Simulation summary

crystal	space group	method	remark	result
Ta3Cr	P4/mmm	PBEsol+DMFT	-	largest lasting moment of a d shell in the paramagnet 0.693 μB; largest instantaneous moment of a d shell 2.134 μB; mass enhancement of the quasiparticles 1.268
NaIBr6	No. 148	vdW-DF-C09	-	theoretical smallest direct gap 1.093 eV
Mo3RhAl4	Cmmm	HISS	-	density of states within about 0.2 eV of the Fermi level 0.395 states/eV per atom
RhCu2Al	P4/mmm	BLYP	-	density of states within about 0.2 eV of the Fermi level 0.269 states/eV per atom; mean Fermi velocity 6.631 10⁵ m/s
Cu2CdZnO4	No. 121	TASK	-	theoretical band gap 0.00 eV
NbVRu	No. 107	PBEsol	without LO-TO splitting	highest zone-center phonon frequency 304 cm⁻¹
TaPd2P2	P-3m1	HSE06	doubtful: it includes the strain energy of another functional's geometry	formation energy -0.59 eV per atom
Ca2IrRhN2	No. 47	r2SCAN	-	volume 16.3 Å³ per atom